DFT results

| Crystal | Theory | Segregation energy ΔE_seg vs. bulk [eV] | Shift in the Schottky barrier for electrons [eV] |
|---|---|---|---|
| substitutional P on Si site 1 (3 Ti, 2 Ge and 1 Si neighbors) in plane 1 of the amorphous Ti₀.₆₂(Si,Ge)0.38/Si₀.₅Ge₀.₅ interface (sample 3) | HSE06 with spin–orbit coupling | -1.44 | -0.126 |